DFT results

- TlSbSeS [P-1], (110) surface: r2SCAN+rVV10 surface energy 0.3 J/m²
- indium selenide (In₂Se₃) [R3m], temperature: 600, bands: hse06, carriers: holes, doping: 19: strained cells' stresses (r2SCAN) longitudinal modulus, as AMSET was given it 43 GPa
- Ca4LaIr [I4/m]: r2SCAN, for the best-conducting or the mean polarisation (remark: above a zero of ε1 at 0.77 eV that is too damped to count) energy of the lowest plasmon for the best-conducting or the mean polarisation 10.24 eV
- yttrium molybdenum boride (YMoB₄) [Pbam]: r2SCAN+rVV10 net magnetic moment 0.0 μB per atom
- zinc tantalum oxide (ZnTa₂O₆) [P4₂2₁2]: r2SCANh (remark: without LO-TO splitting) highest zone-center phonon frequency 946 cm⁻¹
- rock-salt ScS: r2SCAN+rVV10 net magnetic moment 0.0 μB per atom
- copper germanide (Cu₂Ge) [P-62m]: r2SCAN mean ε2 of the transitions between bands from 800 to 2500 nm 50.0, mean absorption of a small sphere in water from 700 to 1350 nm 2.8 μm² per μm³, mean absorption of a small sphere in water from 400 to 700 nm 17.5 μm² per μm³
- Ti₄Mo₃ intermetallic [R-3]: r2SCAN net magnetic moment 0.0 μB per atom